{"compound": "orthorhombic zirconium palladium silicide ZrPd2Si2", "space_group": "Cmc2_1", "system": "(010) facet, 22.4 Å thick film", "method": "HSE12s", "work function φ [eV]": 4.3}
{"compound": "orthorhombic TaRh2 intermetallic", "space_group": "Pnma", "system": "(001) facet, 12.3 Å thick film", "method": "DFT (r2SCAN)", "work function φ [eV]": 4.2}